Computed values

We ran r2SCAN on HSE06 geometries on H(i) in HZO (space group Pc, #7) (polar orthorhombic phase, Hf and Zr in alternate (001) planes, charge 0, spin 1/2, about C1 symmetry, nucleus: Zr with 7 O at 2.03 to 2.29 Å, 3.55 Å from the atom with the most spin) (remark: this charge is never the stable one) and found that its net spin on the atom (in its Voronoi cell) is 0.009 electrons.
We ran RPBE//PBE0-D3(BJ) on the gas-phase reaction Al(CH3)BrCl → AlBrCl + CH3 (remark: not checked against measurements) and found that its reaction enthalpy at 298 K is 304.3 kJ/mol.
We ran HSE06 ΔSCF on r2SCAN+rVV10 geometries on a C atom (in C5H10O2; bonded to 2 O and C, and to C of the surface) of reacted tBuCOOH (turned into C6H13O2 (with CH3 from the slab, on Si)) on low-cristobalite SiO2 (101) facet carrying trimethylsilyloxy groups at 2.4/nm² and OH at 2.4/nm² (coverage 0.61 per nm²) (remark: not checked against measurements; one of several forms of this termination; other products may be lower) and found that its core-level C 1s binding-energy shift (relative to C bonded to 2 O and C in gaseous tBuCOOH) is -1.72 eV.
When F substituting for one Si atom in the topmost atomic layer of Si-terminated C54 TiSi2(111) (axes a < b < c, F relaxes off the site) is calculated with r2SCAN+rVV10 on rescaled rev-vdW-DF2 geometries (remark: the same calculation in rev-vdW-DF2 missed its lab check on pure metals; the clean surface is partly reconstructed), the substitution energy (F taken from gaseous HF minus ½ H2, Si returned to solid Si) is -1.06 eV and the segregation energy (from the like site 4.4 Å deep, negative if this site is favored) is -2.90 eV.
When the Σ5 (310)[001] symmetric tilt grain boundary in bcc Mo (pulled along its normal at 0 K with the lateral lattice held, 26-site bicrystal 3.2 Å across at its narrowest with boundaries 13 Å apart) is calculated with r²SCAN (remark: not checked against measurements), the change in the ideal tensile strength from the perfect crystal's (that being pulled the same way in its smallest cell) is -18.3 %.
We ran r2SCAN+rVV10//rev-vdW-DF2 on adsorbed Ir(C2H4)F5 on Al/Ir-terminated IrAl(110) (remark: the same calculation in rev-vdW-DF2 missed its lab check; some starts fell apart, so it may be short-lived) and found that its formation energy (against Ir(s), CH4(g), HF(g) and H2(g)) is 2.31 eV.
We ran PBE0-D3(BJ) on the gas-phase reaction Ti(NEtMe)4 + NH3 → Ti(NH2)(NEtMe)3 + HNEtMe (remark: not checked against measurements) and found that its reaction enthalpy at 298 K is 10.9 kJ/mol and its reaction entropy at 298 K and 1 bar is 40 J/(mol K).
We ran ωB97M-V//ωB97X-D3(BJ) on the gas-phase ion-pair dissociation e⁻ + FeOBr → FeBr⁺ + O⁻ + e⁻ (remark: not checked against measurements; unsure, as CCSD(T) disagrees) and found that its thermochemical threshold energy at 0 K is 10.70 eV.
We ran r²SCAN on an O atom (neighbours Ga at 1.84 Å (which has 4 O), Ga at 1.88 Å (3 O), Ga at 1.94 Å (4 O); 2.72 Å from the defect) at an O vacancy (charge +1; the missing O was bonded to 2 In and 1 Ga; nearest metals Ga at 1.8 Å, In at 2.3 Å, In at 2.6 Å, Zn at 2.7 Å and Ga at 3.1 Å) in amorphous InGaZnO4 of low density (4.75 g/cm³) (remark: a learned potential made the glass; this form is never the stable one in HSE06) and found that its net s spin on the atom (in its PAW sphere) is 0.007 electrons and its net p spin on the atom (in its PAW sphere) is 0.053 electrons.
When the reaction Sn(hfac)2* + 2 F* → Sn vacancy + SnF2(hfac)2(g) at a top Sn atom (originally bonded to 5 O and 1 F) on fluorinated rutile SnO2(110) surface with F coverage of 9.3 nm⁻² (1.29 nm² cell) is calculated with r2SCAN+rVV10 (remark: not checked against measurements; a state may be metastable; crowded by its periodic images; sensitive to the slab's thickness), the desorption energy of the etch product is 3.13 eV.
We ran optB88-vdW//r2SCAN+rVV10 on butanethiol adsorbed on Co(0001) precovered with one monolayer of H in threefold fcc hollows (0.84 nm² cell) (remark: not checked against measurements) and found that its molecular adsorption energy (negative if bound) is -0.68 eV.
When the oxidation of Si(GeH3)2(OH)-SiH3 (a cluster analogue of SiGe) at its Si-Si linkage by H2O2 in aqueous media (3 further explicit waters, etchant at 1 mol/L, multistep oxidation) is calculated with LC-ωPBE-D3(BJ)/SMD//B3LYP-D4 (remark: this method missed its lab check), the Gibbs energy of the reactant complex relative to the separated reactants (25 °C) is 20.7 kJ/mol, the Gibbs energy of the intermediate relative to the separated reactants (adduct, 25 °C) is 85.7 kJ/mol, the Gibbs energy of the second transition state relative to the separated reactants (Si-O forms, Si-Si breaks, O-O breaks and H transfer, 25 °C) is 135.0 kJ/mol and the Gibbs energy of the product complex relative to the separated reactants (25 °C) is -490.7 kJ/mol.
When Cl loss from SiHCl2* to give SiHCl* and Cl* on the Si-terminated (210) facet of HfSi (axis convention b < c < a) is calculated with r2SCAN+rVV10//rev-vdW-DF2 (remark: not checked against measurements), the reaction energy (each species adsorbed separately) is -0.34 eV.
We ran r2SCAN-D4//PBE0-D3(BJ) on the gas-phase reaction CoF2 + H2 → CoHF + HF (remark: not checked against measurements; the program warned about an electronic state) and found that its reaction enthalpy at 298 K is 114.3 kJ/mol.
When gaseous GaMe2(iBu)⁺ (doublet, cation of: isobutyldimethylgallium) is calculated with ωB97X-D3(BJ), the Hirshfeld charge on the Ga atom is 0.63 e, the Hirshfeld charge on each methyl ligand is -0.01 e, the Hirshfeld charge on the isobutyl ligand is 0.39 e, the Hirshfeld spin population on the Ga atom is 0.15, the Hirshfeld spin population on each methyl ligand is 0.05 and the Hirshfeld spin population on the isobutyl ligand is 0.74.
We ran rev-vdW-DF2 on SOCl2 over Ru(0001) partly covered by a (2×2) O adlayer of one-quarter monolayer in hcp threefold hollows (coverage 0.99 per nm², reacted: split into SO (on Ru) and 2 × Cl (on Ru), 2 S-Cl bonds opened) (remark: not checked against measurements; other products may be lower) and found that its reactive adsorption energy from the gas (negative if exothermic) is -4.97 eV.